## gaseous Ru(O2CH)2, name: bis(formato)ruthenium
ωB97M-V//ωB97X-D3(BJ) results
spin multiplicity of the lowest electronic state: 3

## gaseous Mn(EtCp)⁻, anion of: (ethylcyclopentadienyl)manganese
ωB97M-V//ωB97X-D3(BJ) results
spin multiplicity of the lowest electronic state: 6

## gaseous SiCl(SH), name: chloro(sulfanyl)silicon
ωB97M-V//ωB97X-D3(BJ) results
spin multiplicity of the lowest electronic state: 1

## gaseous Mo(MeCp)(CO)2⁻, anion of: dicarbonyl(methylcyclopentadienyl)molybdenum
ωB97M-V//ωB97X-D3(BJ) results
spin multiplicity of the lowest electronic state: 1

## gaseous Cr(CO)5(NH3)
ωB97M-V//PBE0-D3(BJ) results
ground-state spin multiplicity, M = 2S + 1: 1

## gaseous MoH2Cl⁻, anion of: chlorodihydridomolybdenum
ωB97M-V//ωB97X-D3(BJ) results
spin multiplicity of the lowest electronic state: 5

## gaseous MoCl(NCMe)2⁻, rearranged, anion of: bis(acetonitrile)chloromolybdenum
ωB97M-V//ωB97X-D3(BJ) results
remark: spin-contaminated
spin multiplicity of the lowest electronic state: 3

## gaseous NbI4
ωB97M-V//PBE0-D3(BJ) results
ground-state spin multiplicity, M = 2S + 1: 2

## gaseous Zr(OEt)⁻, anion of: ethoxozirconium
ωB97M-V//ωB97X-D3(BJ) results
spin multiplicity of the lowest electronic state: 3

## gaseous W(OSi(CH3)(OSiH3)2)Cl4
ωB97M-V//ωB97X-D3(BJ) results
spin multiplicity M of the ground electronic state: 2

## gaseous MoCl2Br, name: bromodichloromolybdenum
ωB97M-V//ωB97X-D3(BJ) results
spin multiplicity of the lowest electronic state: 4

## gaseous [CuF]2
ωB97M-V//PBE0-D3(BJ) results
ground-state spin multiplicity, M = 2S + 1: 1

## gaseous RuCp(CO)2⁻, anion of: dicarbonyl(cyclopentadienyl)ruthenium
ωB97M-V//ωB97X-D3(BJ) results
spin multiplicity of the lowest electronic state: 1

## gaseous Ir(thd)(CO)⁺, cation of: carbonyl(2,2,6,6-tetramethyl-3,5-heptanedionato)iridium
ωB97M-V//ωB97X-D3(BJ) results
spin multiplicity of the lowest electronic state: 2

## gaseous GaH2⁻, anion of: gallium dihydride
ωB97M-V//ωB97X-D3(BJ) results
spin multiplicity of the lowest electronic state: 1

## gaseous MoCl2Br2⁻, anion of: dibromodichloromolybdenum
ωB97M-V//ωB97X-D3(BJ) results
spin multiplicity of the lowest electronic state: 4

## gaseous NbOBr⁺, cation of: bromooxoniobium
ωB97M-V//ωB97X-D3(BJ) results
spin multiplicity of the lowest electronic state: 2

## gaseous BClI⁻, anion of: chloroiodoboron
ωB97M-V//ωB97X-D3(BJ) results
spin multiplicity of the lowest electronic state: 1

## gaseous Ru(dmbd)(CO), name: carbonyl(2,3-dimethylbutadiene)ruthenium
ωB97M-V//ωB97X-D3(BJ) results
spin multiplicity of the lowest electronic state: 1

## gaseous AuMe2(PMe3)⁺, cation of: dimethyl(trimethylphosphine)gold
ωB97M-V//ωB97X-D3(BJ) results
spin multiplicity of the lowest electronic state: 1

## gaseous RhCp(OH2), name: aqua(cyclopentadienyl)rhodium
ωB97M-V//ωB97X-D3(BJ) results
spin multiplicity of the lowest electronic state: 3

## gaseous AlMe(OtBu)⁻, anion of: (tert-butoxo)(methyl)aluminium
ωB97M-V//ωB97X-D3(BJ) results
spin multiplicity of the lowest electronic state: 1

## gaseous TiF2(OH)⁻, anion of: difluoro(hydroxo)titanium
ωB97M-V//ωB97X-D3(BJ) results
spin multiplicity of the lowest electronic state: 1

## gaseous Mo(CO)(PF3)⁺, cation of: carbonyl(trifluorophosphine)molybdenum
ωB97M-V//ωB97X-D3(BJ) results
remark: a ground state's spin is unsure
spin multiplicity of the lowest electronic state: 6